Computed values

Within HSE, a (110) slab of Rb$_{2}$KCoH$_{6}$ (Fm-3m, No. 225) (film 11.7 angstroms in thickness) is found to have a surface energy of 0.39 J/m².
Within HSE, a (11-20) slab of K$_{3}$Na$_{3}$Bi$_{2}$ (P3m1, No. 156) (film 5.6 angstroms in thickness) is found to have a surface energy of 0.22 J/m².
The (010) surface of Sr2CdO3 (Immm) (10.1 Å film) was studied in GGA-PBEsol, where its surface energy equals 0.55 J/m².
The (110) surface of NbW5Mo4 (P4/mmm) (4.5 Å film) was studied in HSE (remark: doubtful: it includes the strain energy of another functional's geometry), where its surface energy equals 3.29 J/m².
The (10-11) surface of V4Pt (R-3m) (10.5 Å film) was studied in PET-MAD-S 1.6 (machine-learned potential), where its surface energy equals 3.00 J/m².
A (010) slab of Mn$_{2}$Rh$_{3}$Si (Cmmm, No. 65) (film 6.3 angstroms in thickness) was studied in MACE-MPA-0 (machine-learned potential), where its surface energy equals 1.80 J/m².
Within GGA-PBEsol, a (110) slab of GaGe$_{2}$Sb (I-42d, No. 122) (film 6.3 angstroms in thickness) is found to have a surface energy of 0.70 J/m².
A (010) slab of BaCuCrTe$_{3}$ (P2$_{1}$/m, No. 11) (film 4.2 angstroms in thickness) was studied in PBEsol+SOC (remark: doubtful: it includes the strain energy of another functional's geometry), where its surface energy equals 0.37 J/m².
A (001) slab of CaPtGe (P2$_{1}$/c, No. 14) (film 13.9 angstroms in thickness) was studied in GGA-PBEsol, where its surface energy equals 1.40 J/m².
Within HSE03, a (10-10) slab of ScRhAs (P-62m, No. 189) (film 17.0 angstroms in thickness) (remark: doubtful: it includes the strain energy of another functional's geometry) is found to have a surface energy of 1.65 J/m².
Within GGA-PBEsol, a (100) slab of Co$_{4}$Ni$_{8}$Cu (C2/m, No. 12) (film 3.9 angstroms in thickness) is found to have a surface energy of 2.89 J/m².
A (010) slab of Mg$_{8}$Au$_{3}$Bi$_{2}$ (Cmmm, No. 65) (film 14.6 angstroms in thickness) was studied in GGA-PBEsol, where its surface energy equals 0.62 J/m².
Within HSE, a (100) slab of Mg$_{2}$HgZn$_{2}$Se$_{5}$ (I-4m2, No. 119) (film 8.3 angstroms in thickness) is found to have a surface energy of 0.35 J/m².
A (110) slab of Hf$_{3}$CuC (Cmcm, No. 63) (film 9.5 angstroms in thickness) was studied in r²SCAN, where its surface energy equals 2.45 J/m².
Within HSE, a (10-11) slab of Ti$_{4}$In$_{3}$ (P6$_{3}$/m, No. 176) (film 7.8 angstroms in thickness) (remark: doubtful: it includes the strain energy of another functional's geometry) is found to have a surface energy of 1.58 J/m².
Within GGA-PBEsol, a (001) slab of YCuS$_{2}$ (P2$_{1}$2$_{1}$2$_{1}$, No. 19) (film 12.4 angstroms in thickness) is found to have a surface energy of 0.63 J/m².